At the PBEsol ΔSCF on r2SCAN+rVV10 geometries level, a C atom (in a molecule with no bond to the surface; bonded to 3 H and N; one of 6 alike) of intact adsorbed SiH(NMe2)3 on a-SiO₂ functionalized with OH at 4.1 groups/nm² (at a coverage of 0.69/nm²) (remark: not checked against measurements; one small patch, and a learned potential made the glass; the surface is metastable, as it has a lower form) shows a ΔBE(C 1s) vs. C bonded to 3 H and N in SiH(NMe2)3(g) of -0.11 eV. At the PBEsol ΔSCF on r2SCAN+rVV10 geometries level, a C atom (in a molecule with no bond to the surface; bonded to 3 H and O) of intact adsorbed Hf(MeCp)2Me(OMe) on hydroxylated α-Al2O3(0001), with 15.3 bridging OH per nm² (coverage 0.73 per nm²) (remark: not checked against measurements) shows a core-level C 1s binding-energy shift (relative to C bonded to 3 H and O in gaseous Hf(MeCp)2Me(OMe)) of -1.17 eV. At the HSE06 ΔSCF on r2SCAN+rVV10 geometries level, a C atom (bonded to H, 2 C and Pt; one of 4 alike) of intact adsorbed Pt(MeCp)Me3 on pristine monoclinic HfO₂(1̄11) (at a coverage of 0.76/nm²) (remark: not checked against measurements) shows a core-level C 1s binding-energy shift (relative to C bonded to H, 2 C and Pt in gaseous Pt(MeCp)Me3, a mean over 4 such atoms) of -0.01 eV.